Calculated properties

Formula & Symmetry & Case & Functional & Ts (first symmetry-changing transition of the MD-averaged structure, universal ML potential) [K] \\
\hline
weberite-type Y3TaO7 & C2221 & temperature: 1600 & PET-MAD, by heating in classical dynamics & 150 \\